First-principles data

one Pd-for-Si substitution 6.1 Å deep in CoSi2(111) with Si termination by rev-vdW-DF2 → Pd z-coordinate relative to the top atoms of the clean slab (positive towards vacuum) -6.05 Å, off-site displacement of Pd 0.05 Å, distance between Pd and the closest Co atom 2.38 Å, distance between Pd and the closest Si atom 2.69 Å, q_Bader(Pd) -0.34 e, maximum host-atom displacement 0.13 Å